Simulation summary

[r²SCAN with a full core hole] amorphous In-Ga-Zn-O (In:Ga:Zn = 2:1:3), O atom (of a hydroxyl; neighbours Zn at 2.01 Å (which has 4 O), Ga at 2.19 Å (5 O), In at 2.21 Å (6 O); H at 0.980 Å; 0.98 Å from the defect) at interstitial H (charge +1; as a hydroxyl; nearest metals Zn at 2.3 Å, In at 2.3 Å, Zn at 2.4 Å, Ga at 2.7 Å and Zn at 3.0 Å) (remark: such values missed their lab check; a learned potential made the glass): O K-edge XAS onset shift vs. the same atom in the defect-free structure = 1.59 eV, change in oxygen K-edge X-ray absorption centroid energy from that of the same atom without the defect = 0.99 eV
[LAK with a full core hole on r²SCAN geometries] amorphous oxide of In and Zn in the atomic ratio 5:1, O atom (neighbours In at 2.14 Å (which has 6 O), In at 2.21 Å (5 O), In at 2.27 Å (5 O), In at 2.36 Å (5 O); 1.92 Å from the defect) at an O vacancy (charge +2; the missing O was bonded to 2 In and 1 Zn; nearest metals In at 1.9 Å, Zn at 2.0 Å, In at 2.2 Å, In at 3.0 Å and In at 3.2 Å) (remark: such values missed their lab check; a learned potential made the glass; the structure isn't a minimum in HSE06): O K-edge XAS onset shift vs. the same atom in the defect-free structure = 0.13 eV, change in oxygen K-edge X-ray absorption centroid energy from that of the same atom without the defect = -0.59 eV
[LAK with a full core hole on r²SCAN geometries] amorphous In-Ga-Zn-O (In:Ga:Zn = 3:2:1), O atom (neighbours Ga at 1.90 Å (which has 5 O), Zn at 1.99 Å (5 O), In at 2.10 Å (6 O); 2.47 Å from the defect) at an O vacancy (charge 0; the missing O was bonded to 1 In and 2 Ga; nearest metals Ga at 1.5 Å, Ga at 1.7 Å, In at 2.7 Å, Ga at 3.3 Å and Zn at 3.6 Å) (remark: such values missed their lab check; a learned potential made the glass): O K-edge XAS onset shift vs. the same atom in the defect-free structure = -0.32 eV, change in oxygen K-edge X-ray absorption centroid energy from that of the same atom without the defect = -0.39 eV
[r²SCAN with half a core hole] amorphous oxide of In and Zn in the atomic ratio 1:2, O atom (neighbours Zn at 2.04 Å (which has 4 O), In at 2.06 Å (4 O), In at 2.13 Å (4 O); 1.87 Å from the defect) at an O vacancy (charge +2; the missing O was bonded to 4 In; nearest metals In at 2.1 Å, In at 2.2 Å, In at 2.4 Å, In at 2.8 Å and Zn at 3.0 Å) (remark: such values missed their lab check; a learned potential made the glass; includes a lasting rearrangement of the glass): O K-edge XAS onset shift vs. the same atom in the defect-free structure = -0.63 eV, change in oxygen K-edge X-ray absorption centroid energy from that of the same atom without the defect = -0.09 eV
[r²SCAN with a full core hole] amorphous In-Ga-Zn-O (In:Ga:Zn = 10:1:1), O atom (neighbours In at 2.04 Å (which has 5 O), In at 2.11 Å (5 O), In at 2.14 Å (5 O); 2.62 Å from the defect) at an O vacancy (charge +2; the missing O was bonded to 4 In; nearest metals In at 2.1 Å, In at 2.4 Å, In at 2.4 Å, In at 2.7 Å and In at 3.6 Å) (remark: such values missed their lab check; a learned potential made the glass): O K-edge XAS onset shift vs. the same atom in the defect-free structure = -0.22 eV, change in oxygen K-edge X-ray absorption centroid energy from that of the same atom without the defect = 0.08 eV
[r²SCAN with half a core hole] amorphous oxide of Ga and Zn in the atomic ratio 5:1, O atom (of a hydroxyl; neighbours Ga at 1.89 Å (which has 5 O), Ga at 1.90 Å (5 O); H at 1.004 Å; 1.0 Å from the defect) at interstitial H (charge +1; as a hydroxyl; nearest metals Zn at 2.4 Å, Ga at 2.6 Å, Ga at 2.6 Å, Zn at 2.8 Å and Zn at 2.8 Å) (remark: such values missed their lab check; a learned potential made the glass): O K-edge XAS onset shift vs. the same atom in the defect-free structure = 1.83 eV, change in oxygen K-edge X-ray absorption centroid energy from that of the same atom without the defect = 1.49 eV
[r²SCAN with a full core hole] low-density amorphous InGaZnO4 (5.24 g/cm³), O atom (neighbours Zn at 1.91 Å (which has 3 O), Ga at 1.91 Å (3 O), Zn at 1.92 Å (4 O), Zn at 2.11 Å (4 O); 2.74 Å from the defect) at an O vacancy (charge 0; the missing O was bonded to 1 In, 1 Ga and 1 Zn; nearest metals In at 1.4 Å, Ga at 1.4 Å, Zn at 2.6 Å, Zn at 3.4 Å and Zn at 3.5 Å) (remark: such values missed their lab check; a learned potential made the glass): O K-edge XAS onset shift vs. the same atom in the defect-free structure = -0.44 eV, change in oxygen K-edge X-ray absorption centroid energy from that of the same atom without the defect = 0.09 eV
[r²SCAN with a full core hole] amorphous In-Ga-Zn oxide (In:Ga:Zn = 1:1:2), O atom (neighbours Ga at 1.85 Å (which has 4 O), Zn at 1.90 Å (4 O), Ga at 1.93 Å (3 O); 3.07 Å from the defect) at an O vacancy (charge 0; the missing O was bonded to 1 Ga and 2 Zn; nearest metals Zn at 1.6 Å, Ga at 1.6 Å, Zn at 2.1 Å, Zn at 3.3 Å and Ga at 3.3 Å) (remark: such values missed their lab check; a learned potential made the glass; includes a lasting rearrangement of the glass): O K-edge XAS onset shift vs. the same atom in the defect-free structure = -0.46 eV, change in oxygen K-edge X-ray absorption centroid energy from that of the same atom without the defect = 0.06 eV